First-principles data

crystal & case & functional & remark & C_Q(¹⁷O) [MHz] \\
\hline
a-In-Ga-O (cation ratio In:Ga = 1:5) & O atom (bonded to 3 Ga; 2.63 Å from the defect) at interstitial H (charge +1; as a hydroxyl; nearest metals Ga at 2.4 Å, Ga at 2.6 Å, In at 2.7 Å, Ga at 2.9 Å and Ga at 3.6 Å) & LAK on r2SCAN geometries & such values missed their lab check; a learned potential made the glass & 4.00 \\